Simulation summary

When orthorhombic YBO3 (Cmcm) is calculated with r2SCAN meta-GGA, the mean Bader charge (Y) is 2.30 e, the mean Bader charge (B) is 2.43 e and the mean Bader charge (O) is -1.58 e. When orthorhombic YOF (Pnma) is calculated with r2SCAN meta-GGA, the field gradient Vzz (Y) is 7.95 ×10²¹ V/m², the field gradient's asymmetry (Y) is 0.81, the field gradient Vzz (O) is 0.63 ×10²¹ V/m², the field gradient's asymmetry (O) is 0.96, the quadrupole coupling size (O) is 0.390 MHz and the highest NQR line (O) is 0.104 MHz. We ran r2SCAN meta-GGA on orthorhombic LaVSe3 (Pnma) and found that its magnetisation is 0.20 T. We ran r²SCAN+U+rVV10 on monoclinic CrF4 (C2/c) and found that its largest spin moment within a sphere is 1.55 μB, its mean spin splitting in the top 1 eV of filled states is 0.007 eV and its mean spin splitting in the bottom 1 eV of empty states is 0.012 eV. We ran r²SCAN+rVV10 on tetragonal Li2SrSiTe4 (I-42m) and found that its electron density of states mass is 0.33 m_e, its effective density of conduction states at 300 K is 4.8e+18 per cm³, its distance to the next conduction band is 2.25 eV, its hole mass is 0.50 m_e, its hole density of states mass is 0.51 m_e and its effective density of valence states at 300 K is 9.2e+18 per cm³. When tetragonal MgPt4Zn8 (I4/mmm) is calculated with r2SCAN meta-GGA, the plasma frequency is 6.52 eV, the rms Fermi velocity is 9.02 ×10⁵ m/s, the resistivity times mean free path is 11.0 ×10⁻¹⁶ Ω m², the lowest plasma frequency is 5.12 eV, the highest plasma frequency is 7.11 eV and the resistivity times mean free path along best axis is 9.26 ×10⁻¹⁶ Ω m². When triclinic LiCd4Ge5O14(OH) (P-1) is calculated with r2SCAN meta-GGA, the mean Bader basin volume (Li) is 3.4 Å³, the mean Bader basin volume (Cd) is 14.7 Å³, the mean Bader basin volume (Ge) is 8.0 Å³, the mean Bader basin volume (O) is 15.2 Å³ and the mean Bader basin volume (H) is 1.2 Å³. We ran r2SCAN meta-GGA on orthorhombic Na2BaOS (Cmcm) and found that its energy above hull is 57 meV/atom, its cohesive energy is 3.81 eV/atom and its density is 3.71 g/cm³. When tetragonal ScTiGa (P4/nmm) is calculated with r2SCAN meta-GGA, the reflectance (450 nm) is 49 %, the reflectance (550 nm) is 47 %, the reflectance (633 nm) is 55 % and the reflectance (650 nm) is 57 %. We ran r2SCAN meta-GGA on monoclinic Mo6Ni3IrN2 (P21) and found that its states at the Fermi level per eV per atom of its element (Mo 4d) is 0.66, its states at the Fermi level per eV per atom of its element (Ni 3d) is 0.69, its states at the Fermi level per eV per atom of its element (Ir 5d) is 0.75 and its states at the Fermi level per eV per atom of its element (N 2p) is 0.10. When LaZn2As2 (P-3m1) is calculated with r2SCAN meta-GGA, the energy of formation is -0.81 eV per atom. When monoclinic LiGa(SeO4)2 (C2/m) is calculated with r2SCAN meta-GGA, the volume is 11.8 Å³ per atom. When tetragonal La5SiTe4 (I4/m) is calculated with r²SCAN+rVV10, the permittivity at 633 nm (ε1) is 4.0 and the permittivity at 633 nm (ε2) is 5.2. When monoclinic Cr4Mn2Ga3C3 (C2/c) is calculated with r2SCAN meta-GGA, the net moment is 0.00 μB per atom. When tetragonal PdSn4 (P4/nbm) is calculated with r2SCAN meta-GGA, the absorption of a small sphere in water (400 to 700 nm) is 11 μm²/μm³ and the absorption of a small sphere in water (700 to 1350 nm) is 2.2 μm²/μm³. When tetragonal La2TiIr4Si3 (P-4m2) is calculated with r2SCAN meta-GGA, the quadrupole coupling size (Ti) is 15.4 MHz and the highest NQR line (Ti) is 3.30 MHz.